Crystal; Space group; Case; Theory; Remark; Result
RuO2 (ruthenium dioxide); P42/mnm; S diffusing interstitially, direction of maximum diffusivity, only weakly anisotropic; PBEsol + harmonic transition-state theory on rescaled r2SCAN geometries and vibrations; "not checked against measurements; run without spin, though r2SCAN would give the crystal moments; a lower path may have been missed; most of the impurity would be trapped at vacancies, so a measured diffusivity would be lower"; "log10 of the diffusivity in m²/s (100 °C) -20.5; log10 of the diffusivity in m²/s (400 °C) -14.2; log10 of the diffusivity in m²/s (800 °C) -11.2; activation energy of diffusion (Arrhenius slope at 400 °C) 1.07 eV; log10 of the diffusion prefactor D0 in m²/s (400 °C) -6.2"
MoP; P-6m2; Cl migration by the interstitial mechanism, on the way Cl takes a site of P and pushes that atom out, in the slowest direction, within the (001) plane; r2SCAN + harmonic transition-state theory; "not checked against measurements; the small cell strains the saddle, raising its energy; one saddle of the network is mostly a move of host atoms, with an assumed prefactor; most of the impurity would be trapped at vacancies, so a measured diffusivity would be lower; reaching this path from the most stable site may cost more"; "log10 of the diffusivity in m²/s (100 °C) -42.8; log10 of the diffusivity in m²/s (400 °C) -26.3; log10 of the diffusivity in m²/s (800 °C) -18.6; activation energy of diffusion (Arrhenius slope at 400 °C) 2.74 eV; log10 of the diffusion prefactor D0 in m²/s (400 °C) -5.7"
Mo3Al; Pm-3n; Ar diffusing interstitially; PBEsol + harmonic transition-state theory on rescaled r2SCAN geometries and vibrations; "not checked against measurements; most of the impurity would be trapped at vacancies, so a measured diffusivity would be lower"; "log10 of the diffusivity in m²/s (100 °C) -12.7; log10 of the diffusivity in m²/s (400 °C) -10.1; log10 of the diffusivity in m²/s (800 °C) -8.9; activation energy of diffusion (Arrhenius slope at 400 °C) 0.43 eV; log10 of the diffusion prefactor D0 in m²/s (400 °C) -6.8"
Ni3Si (trinickel silicide); Pm-3m; Ar diffusing interstitially, in its equilibrium configuration Ar kicks out a host Si atom and occupies its site; PBEsol + harmonic transition-state theory on rescaled r2SCAN geometries and vibrations; "not checked against measurements; the lowest interstitial has a host atom off its site, which may take a high barrier to reach; in the undisturbed crystal it would dissolve less, bind to vacancies more strongly and perhaps move faster; the small cell strains the interstitial, raising its energy; the small cell strains the saddle, raising its energy; most of the impurity would be trapped at vacancies, so a measured diffusivity would be lower; reaching this path from the most stable site may cost more"; "log10 of the diffusivity in m²/s (100 °C) -13.8; log10 of the diffusivity in m²/s (400 °C) -11.3; log10 of the diffusivity in m²/s (800 °C) -10.2; activation energy of diffusion (Arrhenius slope at 400 °C) 0.42 eV; log10 of the diffusion prefactor D0 in m²/s (400 °C) -8.2"
NiSi (nickel monosilicide); Pnma; P diffusing interstitially, P sitting on an Si site, Si displaced, lowest-diffusivity direction, parallel to [001]; r2SCAN+rVV10 + harmonic transition-state theory on rescaled r2SCAN geometries and vibrations; "not checked against measurements; the lowest interstitial has a host atom off its site, which may take a high barrier to reach; in the undisturbed crystal it would dissolve less, bind to vacancies much more strongly and perhaps move faster; one saddle of the network is mostly a move of host atoms, with an assumed prefactor; most of the impurity would be trapped at vacancies, so a measured diffusivity would be lower; reaching this path from the most stable site may cost more"; "log10 of the diffusivity in m²/s (100 °C) -32.0; log10 of the diffusivity in m²/s (400 °C) -20.6; log10 of the diffusivity in m²/s (800 °C) -15.5; activation energy of diffusion (Arrhenius slope at 400 °C) 1.88 eV; log10 of the diffusion prefactor D0 in m²/s (400 °C) -6.6"
Ti (titanium); P63/mmc; Ar diffusing interstitially, fast-diffusion direction, parallel to the (001) plane; r2SCAN+rVV10 + harmonic transition-state theory on rescaled r2SCAN geometries and vibrations; "not checked against measurements; most of the impurity would be trapped at vacancies, so a measured diffusivity would be lower"; "log10 of the diffusivity in m²/s (100 °C) -18.7; log10 of the diffusivity in m²/s (400 °C) -12.9; log10 of the diffusivity in m²/s (800 °C) -10.2; activation energy of diffusion (Arrhenius slope at 400 °C) 0.97 eV; log10 of the diffusion prefactor D0 in m²/s (400 °C) -5.6"
additional He atom in a-Ti42Si8N50; -; ensemble average over cells, tunneling effects ignored; RPBE + harmonic transition-state theory on rescaled r2SCAN geometries and vibrations; "not checked against measurements; a cell of the glass isn't fully settled; the settled glass's own saddles weren't calculated, which makes the barrier unsure; a most stable site has a host atom moved to another place, and a lower one may have been missed; mostly host atoms move at a saddle, so the prefactor is poor; for H in metallic glasses such barriers are mostly above the measured ones; a learned potential made the glass; may be off by several orders of magnitude"; "log10 of the diffusivity in m²/s (25 °C) -43.1; log10 of the diffusivity in m²/s (100 °C) -35.9; log10 of the diffusivity in m²/s (400 °C) -23.0"
NbAl3 (niobium trialuminide); I4/mmm; S diffusing interstitially, direction of slowest transport, nearly the same in all directions; RPBE + harmonic transition-state theory on rescaled r2SCAN geometries and vibrations; "not checked against measurements; most of the impurity would be trapped at vacancies, so a measured diffusivity would be lower; reaching this path from the most stable site may cost more"; "log10 of the diffusivity in m²/s (100 °C) -21.1; log10 of the diffusivity in m²/s (400 °C) -14.0; log10 of the diffusivity in m²/s (800 °C) -10.8; activation energy of diffusion (Arrhenius slope at 400 °C) 1.17 eV; log10 of the diffusion prefactor D0 in m²/s (400 °C) -5.2"
HfC (hafnium carbide); Fm-3m; F diffusing interstitially, in its equilibrium configuration F kicks out a host C atom and occupies its site; r2SCAN+rVV10 + harmonic transition-state theory on rescaled r2SCAN geometries and vibrations; "not checked against measurements; most of the impurity would be trapped at vacancies, so a measured diffusivity would be lower; reaching this path from the most stable site may cost more"; "log10 of the diffusivity in m²/s (100 °C) -44.7; log10 of the diffusivity in m²/s (400 °C) -28.2; log10 of the diffusivity in m²/s (800 °C) -20.6; activation energy of diffusion (Arrhenius slope at 400 °C) 2.74 eV; log10 of the diffusion prefactor D0 in m²/s (400 °C) -7.7"
TaSi2 (tantalum disilicide); P6222; S diffusing interstitially, S on the Si site with that atom kicked out in the ground state, along the fastest diffusion direction, [001]; r2SCAN+rVV10 + harmonic transition-state theory on rescaled r2SCAN geometries and vibrations; "not checked against measurements; one saddle of the network is mostly a move of host atoms, with an assumed prefactor; most of the impurity would be trapped at vacancies, so a measured diffusivity would be lower; reaching this path from the most stable site may cost more"; "log10 of the diffusivity in m²/s (100 °C) -17.0; log10 of the diffusivity in m²/s (400 °C) -12.6; log10 of the diffusivity in m²/s (800 °C) -10.6; activation energy of diffusion (Arrhenius slope at 400 °C) 0.72 eV; log10 of the diffusion prefactor D0 in m²/s (400 °C) -7.2"
CoSi2; Fm-3m; Ar migration by the interstitial mechanism, at rest Ar takes a site of Co and pushes that atom out; r2SCAN+rVV10 + harmonic transition-state theory on rescaled r2SCAN geometries and vibrations; "not checked against measurements; the small cell strains the saddle, raising its energy; one saddle of the network is mostly a move of host atoms, with an assumed prefactor; an unconverged hop may be higher; a lower path may have been missed"; "log10 of the diffusivity in m²/s (100 °C) -48.3; log10 of the diffusivity in m²/s (400 °C) -29.6; log10 of the diffusivity in m²/s (800 °C) -21.0; activation energy of diffusion (Arrhenius slope at 400 °C) 3.10 eV; log10 of the diffusion prefactor D0 in m²/s (400 °C) -6.4"
ZrB2 (zirconium diboride); P6/mmm; O diffusing interstitially, fast-diffusion direction, parallel to the (001) plane; RPBE + harmonic transition-state theory on rescaled r2SCAN geometries and vibrations; not checked against measurements; "log10 of the diffusivity in m²/s (100 °C) -20.4; log10 of the diffusivity in m²/s (400 °C) -14.4; log10 of the diffusivity in m²/s (800 °C) -11.5; activation energy of diffusion (Arrhenius slope at 400 °C) 0.99 eV; log10 of the diffusion prefactor D0 in m²/s (400 °C) -7.0"
Ta (tantalum); Im-3m; He diffusing interstitially; r2SCAN+rVV10 + harmonic transition-state theory on rescaled r2SCAN geometries and vibrations; "not checked against measurements; rough, as the barrier is comparable to kT"; "log10 of the diffusivity in m²/s (100 °C) -8.5; log10 of the diffusivity in m²/s (400 °C) -7.9; log10 of the diffusivity in m²/s (800 °C) -7.6; activation energy of diffusion (Arrhenius slope at 400 °C) 0.11 eV; log10 of the diffusion prefactor D0 in m²/s (400 °C) -7.1"
an extra F atom in amorphous Ti42C17N41; -; mean over cells, no tunneling; RPBE + harmonic transition-state theory on rescaled r2SCAN geometries and vibrations; "not checked against measurements; a site's energy may be too low, if the glass itself settled; a cell of the glass isn't fully settled; the settled glass's own saddles weren't calculated, which makes the barrier unsure; a most stable site has a host atom moved to another place, and a lower one may have been missed; the glass itself settled at a site, which makes this unsure; for H in metallic glasses such barriers are mostly above the measured ones; a learned potential made the glass; may be off by several orders of magnitude"; "log10 of the diffusivity in m²/s (25 °C) -48.7; log10 of the diffusivity in m²/s (100 °C) -40.3; log10 of the diffusivity in m²/s (400 °C) -25.4"
V2N (divanadium nitride); P-31m; F diffusing interstitially, fast-diffusion direction, parallel to the (001) plane; r2SCAN+rVV10 + harmonic transition-state theory on rescaled r2SCAN geometries and vibrations; "not checked against measurements; reaching this path from the most stable site may cost more"; "log10 of the diffusivity in m²/s (100 °C) -16.7; log10 of the diffusivity in m²/s (400 °C) -12.2; log10 of the diffusivity in m²/s (800 °C) -10.1; activation energy of diffusion (Arrhenius slope at 400 °C) 0.75 eV; log10 of the diffusion prefactor D0 in m²/s (400 °C) -6.6"
IrSi (iridium monosilicide); Pnma; P diffusing interstitially, P on the Si site with that atom kicked out in the ground state, along the fastest diffusion direction, [010]; r2SCAN+rVV10 + harmonic transition-state theory on rescaled r2SCAN geometries and vibrations; "not checked against measurements; the lowest interstitial has a host atom off its site, which may take a high barrier to reach; in the undisturbed crystal it would dissolve less, bind to vacancies more strongly and perhaps move faster; one saddle of the network is mostly a move of host atoms, with an assumed prefactor; one hop wasn't confirmed by a DFT saddle, so a barrier may be higher; most of the impurity would be trapped at vacancies, so a measured diffusivity would be lower"; "log10 of the diffusivity in m²/s (100 °C) -24.8; log10 of the diffusivity in m²/s (400 °C) -17.0; log10 of the diffusivity in m²/s (800 °C) -13.4; activation energy of diffusion (Arrhenius slope at 400 °C) 1.29 eV; log10 of the diffusion prefactor D0 in m²/s (400 °C) -7.3"
Ni (nickel); Fm-3m; I diffusing interstitially, ferromagnetic, at equilibrium the I atom replaces a Ni atom, which is pushed out of its site; r2SCAN + harmonic transition-state theory on rescaled RPBE geometries and vibrations; "not checked against measurements; the lowest interstitial has a host atom off its site, which may take a high barrier to reach; in the undisturbed crystal it would dissolve less, bind to vacancies more strongly and perhaps move faster; the small cell strains the interstitial, raising its energy; the small cell strains the saddle, raising its energy; this functional tends to overestimate metals' moments; most of the impurity would be trapped at vacancies, so a measured diffusivity would be lower"; "log10 of the diffusivity in m²/s (100 °C) -20.2; log10 of the diffusivity in m²/s (400 °C) -14.7; log10 of the diffusivity in m²/s (800 °C) -12.2; activation energy of diffusion (Arrhenius slope at 400 °C) 0.91 eV; log10 of the diffusion prefactor D0 in m²/s (400 °C) -7.9"
ZrN; Fm-3m; P migration by the interstitial mechanism, at rest P takes a site of N and pushes that atom out; r2SCAN + harmonic transition-state theory; "not checked against measurements; the small cell strains the saddle, raising its energy; most of the impurity would be trapped at vacancies, so a measured diffusivity would be lower"; "log10 of the diffusivity in m²/s (100 °C) -46.0; log10 of the diffusivity in m²/s (400 °C) -28.3; log10 of the diffusivity in m²/s (800 °C) -20.2; activation energy of diffusion (Arrhenius slope at 400 °C) 2.93 eV; log10 of the diffusion prefactor D0 in m²/s (400 °C) -6.4"
MoSi2 (molybdenum disilicide); I4/mmm; F diffusing interstitially, slowest direction, parallel to [001]; r2SCAN + harmonic transition-state theory; "not checked against measurements; most of the impurity would be trapped at vacancies, so a measured diffusivity would be lower"; "log10 of the diffusivity in m²/s (100 °C) -16.8; log10 of the diffusivity in m²/s (400 °C) -12.1; log10 of the diffusivity in m²/s (800 °C) -10.0; activation energy of diffusion (Arrhenius slope at 400 °C) 0.77 eV; log10 of the diffusion prefactor D0 in m²/s (400 °C) -6.3"
Al (aluminum); Fm-3m; He diffusing interstitially; RPBE + harmonic transition-state theory on rescaled r2SCAN geometries and vibrations; "not checked against measurements; rough, as the barrier is comparable to kT; most of the impurity would be trapped at vacancies, so a measured diffusivity would be lower"; "log10 of the diffusivity in m²/s (100 °C) -7.4; log10 of the diffusivity in m²/s (400 °C) -7.0; log10 of the diffusivity in m²/s (800 °C) -6.9; activation energy of diffusion (Arrhenius slope at 400 °C) 0.06 eV; log10 of the diffusion prefactor D0 in m²/s (400 °C) -6.6"